First-principles data

HSE06 hybrid DFT predicts that ZnAlGaSe2STe [P1] has a S-wave velocity of the polycrystalline material of 2.361 km s⁻¹ and a θ_D from the mean sound velocity of 265.6 K.